Simulation summary

Ge(111):H with one H on every top-layer Ge atom, plus 3.2 adsorbed H per nm², removal of one surface atom as GeH4(g), 1.25 nm² cell by HSE06//r2SCAN+rVV10 (remark: not checked against measurements; a rebuilt layer, which a real surface needn't reach; an upper bound) -> removal energy (at the easiest site found, with any ligands taken from the surface) 1.35 eV